With r2SCAN, we obtain for C1 Si4 Sn1 (Imm2) an electronic density of states near the Fermi level (within about 0.2 eV) of 0.114 states/eV per atom.
Calculations on ordered HgSe0.75S0.25 (Amm2) (-1.5% uniaxial strain along [010]) with AM05 yield a mean atomic volume of 28.8 Å3/atom.